Simulation summary

Task: estimate the DFT (PBE) result for Fe₃Pt₂Ni in #12.
Answer: magnetic moment 1.62 μB/atom

Q: What does PET-OMat-S (machine-learned potential) give for a neutral Cs vacancy (site 3 of 3) in CsMnCl3 in R3m (30-atom cell, from the pure elements)?
A: The defect formation enthalpy ΔH_f is 3.60 eV.

Task: estimate the DFT (LDA) result for a freestanding sheet of zirconium chloronitride in #166 (1L).
Answer: reciprocal of the direction-averaged inverse hole effective mass 3.096 m0

Task: estimate the DFT (PBE) result for a (100)-oriented tetragonal rutile tin(IV) oxide surface (slab thickness = 7.2 Å).
Answer: CBM depth below vacuum 6.38 eV
Experiment gives SnO2 (P42/mnm) an electron affinity of 4.8 eV.

Task: estimate the DFT (PBE) result for a (11-20)-oriented AuYGe surface in #186 (slab thickness = 4.5 Å) (remark: doubtful).
Answer: DOS near E_F (about ±0.2 eV) 0.321 states/eV per atom

Q: What does DFT (r2SCAN) give for Hg9Zn9P2S16 in Cm (close pair)?
A: The minimum distance between the two phosphorus atoms is 3.569 Å.

Q: What does DFT (r2SCAN) give for PbMgCa₂Ge₂ in #115?
A: The DOS near E_F (about ±0.4 eV) is 0.376 states/eV per atom and the mixing energy relative to CaMgGe and CaPbGe in the F-43m structure is 26.30 meV atom⁻¹.

Task: estimate the DFT (PBE) result for a nitrogen dopant on an oxygen site in Cu₂SrO₂ in #141 (25% N substitution) (remark: doubtful: the moment doesn't fit the electron count, so bands are partly filled on this k-mesh).
Answer: calculated width of the largest electronic gap close to E_F 1.319 eV and calculated energy separation between the highest filled and lowest empty states 0.000 eV
As measured, Cu2SrO2 (I41/amd) has a band gap of 3.2 eV (p-type).

Q: What does DFT (LDA) give for Nb₂YLaO₈ in #5?
A: The CBM effective mass is 1.23 m0.

Task: estimate the r2SCAN+D3(BJ) result for ZnGeCl₆ in #5.
Answer: E_f -1.12 eV atom⁻¹

Task: estimate the DFT (PBE) result for the (100) surface of MgZnO2 in Cmmm (11.8 Å film).
Answer: E_surf 2.69 J/m²

Task: estimate the PET-OMat-S (machine-learned potential) result for the (0001) surface of C40 TaSi2 in P6422 (4.4 Å film).
Answer: E_surf 1.96 J/m²